Simulation summary

HISS predicts that a Si dangling-bond centre with three Si neighbours near the interface of SiO2 and Si0.75Ge0.25(001) strained to Si (0.8 Å into the Si0.75Ge0.25 from interface 2, total charge -1, reaction: Si-H + H in a bond of the channel → bare Si + H2) (remark: one path at one site in one model; the bonds that change differ from those named; the reactants have a lower arrangement; the same calculation in HSE06 missed its lab check) has an energy of the initial state relative to the neutral dangling bond alone, H2 in the gas and an electron at the conduction edge of Si0.75Ge0.25 of 0.07 eV.